Compound & Symmetry & System & Functional & q_Bader(K) [e] & K site moment, m(K) [μ_B] & Ω_rel [Å^3] & Shortest potassium-silicon distance [angstrom] & Shortest potassium-titanium distance [angstrom] \\
\hline
titanium silicide (TiSi) & Pnma & K at the Ti position & DFT-r2SCAN & 0.49 & 0 & 17.0 & 2.68 & 3.19 \\